Simulation summary

SnRuSc (P-62m) | r²SCAN | density: 7.90 g/cm³ | energy above competing phases: 89 meV/atom | cohesive energy: 5.10 eV/atom | states at Fermi level: 0.56 per eV per atom
In2Pt3(0001) (P63/mmc) | RPBE (remark: on (0001), S next to In and Pt, H to Pt) | energy of H2S's fragments side by side in RPBE: -0.15 eV
MgGa2GeN4 (I-42m), (110) surface | r²SCAN+rVV10 | semilocal electron affinity: 3.44 eV | semilocal ionisation energy: 6.06 eV
BiK3Te3 (P213) | HSE | computed band gap: 2.15 eV
nickel digermanide (NiGe2) (Cmce), Se in an interstitial position | r²SCAN (remark: with one Ge atom pushed out of its site, with the framework broken) | binding energy of one added Se atom: -2.93 eV
TiAg3La2Ca3F18 (P1) | r²SCAN (remark: the magnetic order is undecided) | net moment: 0.04 μB/atom
BaLiN(301) (Pnma) | r²SCAN (remark: may be polar) | surface energy: 0.53 J/m2
Mg2MnGa3 (Cmcm) | r²SCAN | energy of formation: -0.20 eV/atom